DFT results

According to optB88-vdW, rhombohedral Pb2SeSn2Te3 (R3m) (remark: doubtful: it includes the strain energy of another functional's geometry) has a ΔH_f of -0.4 eV atom⁻¹.